Calculated properties

Crystal & Space group & Functional & Result \\
\hline
C2HfN4 & Pbcn, No. 60 & r2SCAN meta-GGA & computed gap's slope with the logarithm of the volume -3.56 eV; gap's slope with pressure 201.5 meV per GPa; computed least direct gap's slope with the logarithm of the volume -3.56 eV \\
Mg4O5V & I4/m, No. 87 & r2SCAN+U & computed gap's slope with the logarithm of the volume -6.52 eV; gap's slope with pressure 38.2 meV per GPa; computed least direct gap's slope with the logarithm of the volume -6.55 eV; growth of the moments for 1% more volume 0.09 % \\